Calculated properties

RPBE + dilute-defect thermodynamics gives a Si-on-Os antisite defect ($\mathrm{Si_{Os}}$) in osmium monosilicide (Pm-3m, cubic) (remark: not checked against measurements; uses lower magnetic states in which it wasn't relaxed) an apparent activation energy of defect formation at 300 °C in the perfectly stoichiometric compound of 2.72 eV, an effective formation energy at 300 °C with 0.2 at.% excess Os of 4.65 eV and an effective formation energy at 300 °C with 0.2 at.% excess Si of 0.79 eV. CCSD(T)//ωB97X-D3(BJ) predicts that the gas-phase DEA pathway of SiH$_{2}$(OH)$_{2}$ with SiH$_{2}$(OH)⁻ as the ionic fragment and OH as the neutral fragment (remark: not checked against measurements) has a thermodynamic threshold (T = 0 K) of 4.46 eV. r2SCAN with a full core hole predicts that an O atom (neighbours In at 2.09 Å (which has 5 O), In at 2.11 Å (6 O), In at 2.14 Å (6 O)) in amorphous mixed oxide of indium, gallium and zinc in the atomic proportions 3:1:1 (pristine structure from quench run 4, 1 eV line broadening, absolute energy scale set by the measured peak of ZnO) (remark: such values missed their lab check; a learned potential made the glass) has an O K-edge absorption onset at a cross section of 0.25 Mb of 531.23 eV, a centroid energy of the O K-edge absorption spectrum between 528 and 548 eV of 537.75 eV, an O K-edge XAS peak position (1st of 2 peaks) of 532.9 eV and an O K-edge NEXAFS peak energy (2nd peak out of 2) of 537.8 eV. harmonic transition-state theory on optB88-vdW//rev-vdW-DF2 predicts that SiHF$_{3}$* -> SiF$_{3}$* + H* on IrSi(011) with Si termination, in the b < a < c setting (remark: the same calculation in rev-vdW-DF2 missed its lab check on barriers) has a log10 of the rate constant of the forward reaction in s⁻¹ at 200 °C of 10.5, a log10 of the rate constant of the forward reaction in s⁻¹ at 300 °C of 10.7, a log10 of the rate constant of the forward reaction in s⁻¹ at 400 °C of 10.8, a log10 of the reverse rate constant in s⁻¹ at 300 °C, per site at unit coverages of 1.6 and a log10 of the reaction probability per gas-surface collision at 300 °C of -2.0. CCSD(T)//ωB97X-D3(BJ) predicts that gaseous GaH2(NMe3) (name: dihydrido(trimethylamine)gallium) (remark: not checked against measurements) has an ionisation energy (vertical) of 6.31 eV, an adiabatic ionization energy of 5.30 eV, an AEA of 0.48 eV and an anion VDE of 1.05 eV. a collision-limit estimate on PBE0-D3(BJ) with Lindemann falloff predicts that the gas-phase reaction Al(N(CH3)2)2(hfac) → Al(N(CH3)2)(hfac) + N(CH3)2 (hfac: hexafluoroacetylacetonate) (remark: not checked against measurements) has a decadic logarithm of the maximum rate coefficient in s⁻¹ at 300 °C in 100 Pa of N$_{2}$ of -5.5. r2SCAN+rVV10//rev-vdW-DF2 gives the sublimation of 2 mol of solid CrO$_{2}$F$_{2}$ to 1 mol of gaseous Cr$_{2}$F$_{4}$O$_{4}$ (layer structure, SG P21/c, 4 f.u./primitive cell) (remark: the same calculation in rev-vdW-DF2 missed its lab check on differences between like compounds; the volume may be wrong, to judge by measurements; the crystal's bond lengths may be wrong, to judge by measurements) a ΔE$_{sub}$ (static, no vibrations) of 106.3 kJ mol⁻¹ and a molar enthalpy of sublimation at T = 298 K of 100.3 kJ mol⁻¹. hybrid DFT (HSE06) gives HfO$_{2}$:Lu (Pca2₁, 12.5% cation-site substitution, 3.12% of O sites vacant for charge balance) (fully relaxed Hf$_{28}$Lu$_{4}$O$_{62}$ supercell, one special quasi-random structure) (remark: not checked against measurements) a tr(ε$_{∞}$)/3 of 4.29. rev-vdW-DF2 predicts that substitutional Cl at the S site in a freestanding 2H-WS$_{2}$ monolayer under a tensile biaxial strain of 2% (remark: depends on the cell's size; a carrier spreads over the cell; such values missed their lab check) has a (+/0) thermodynamic transition level above the valence band edge of 1.01 eV, a (+/0) thermodynamic transition level below the conduction band edge of 0.44 eV and an absolute (+1/0) transition level (vacuum level = 0) of -4.86 eV. RPBE//rev-vdW-DF2 predicts that the reaction Ta(CH$_{3}$)$_{3}$Cl* + AlH(CH$_{3}$)$_{2}$Cl* → TaH(CH$_{3}$)$_{3}$Cl* + Al(CH$_{3}$)$_{2}$Cl* on the Al-terminated Al$_{3}$Ta(110) surface has an activation barrier from reactants adsorbed at infinite separation of 1.34 eV. LAK on r2SCAN geometries predicts that an O atom (neighbours Ga at 1.87 Å (which has 4 O), Ga at 1.89 Å (4 O), Zn at 2.10 Å (4 O); 2.52 Å from the defect) at an O vacancy holding one H (charge -1; as H on metal; the missing O was bonded to 2 Ga and 1 Zn; nearest metals Zn at 1.2 Å, Ga at 1.8 Å, Ga at 2.2 Å, Zn at 3.1 Å and Zn at 3.6 Å) in amorphous mixed oxide of indium, gallium and zinc in the atomic proportions 1:3:2 (remark: such values missed their lab check; a learned potential made the glass; metals trap two of the electrons, and in HSE06 such forms are almost never as stable as charge +1; includes a lasting rearrangement of the glass) has a ¹⁷O C_Q of 5.94 MHz and a η$_{Q}$ of 0.73. LAK on r2SCAN geometries gives an In atom (neighbours O at 2.10, 2.11, 2.17, 2.22, 2.24 and 2.39 Å; nearest metal Ga at 2.88 Å; 4.55 Å from the defect) at an O vacancy (charge +1; the missing O was bonded to 1 In and 2 Ga; nearest metals Ga at 2.1 Å, In at 2.1 Å, Ga at 2.6 Å, Ga at 2.9 Å and Ga at 3.4 Å) in non-crystalline In-Ga oxide of metal composition In:Ga = 1:5 (remark: a learned potential made the glass; it may ionize in a larger cell; this form is never the stable one in HSE06) a s-orbital spin population in the atom's PAW sphere of 0.006 electrons, an atomic p spin population (PAW sphere) of 0.000 electrons and a l = 2 spin population in the atom's PAW augmentation sphere of 0.000 electrons. PBEsol on HSE06 geometries predicts that C on Si's site next to a vacancy of Si in α-quartz SiO2 (P3221) (charge -3, spin 1/2, about C1 symmetry, nucleus: Si with 4 O at 1.58 to 1.65 Å, 3.59 Å from the atom with the most spin) (remark: HSE06, which gave the structure, may spread the hole too far; the isotropic part lacks core polarization) has a ²⁹Si a$_{iso}$ of -24.4 MHz and a ²⁹Si dipolar hyperfine coupling T (A∥ = a$_{iso}$ + 2T) of -5.01 MHz. HSE06 ΔSCF on r2SCAN+rVV10 geometries gives an O atom (in C9H21HfO3; bonded to C and Hf) of the adsorbed product of the step O-H* + Hf(OiPr)4 → O-Hf(OiPr)3* + iPrOH on hydroxylated monoclinic HfO$_{2}$(-111) surface (2.3 terminal OH/nm², 2.3 bridging OH/nm²) (θ = 0.76 nm⁻²) (remark: its lab check passed, but had no case like this; the product may have lower forms) an O 1s binding energy (referenced to the vacuum level of the adsorbate-free surface, calibrated to one measured line) of 536.33 eV and an O 1s core-level shift with respect to the substrate line of 1.13 eV. DFT (r2SCAN) gives wurtzite-phase Al$_{0.75}$Sc$_{0.25}$N in which phosphorus occupies 4.17% of the anion positions (fully relaxed Al$_{36}$Sc$_{12}$P$_{2}$N$_{46}$ supercell, one special quasi-random structure) (remark: the same calculation in r2SCAN+rVV10 missed its lab check) an optical dielectric constant normal to the c-axis of 5.01 and an out-of-plane optical dielectric constant (parallel to c) of 5.26. PBE0-D3(BJ) gives the gas-phase reaction SiCl3OCH(CH2N(CH3)2)(CH3) → CH3N(CH3)CH2C(CH3)O + SiHCl3 an abs(ν$_{imag}$) at the TS of 391 1/cm, a C-H bond length in the transition state (breaking bond) of 1.807 Å, a Si-O bond length in the transition state (breaking bond) of 1.992 Å and a d$_{TS}$(Si-H), forming bond of 1.566 Å.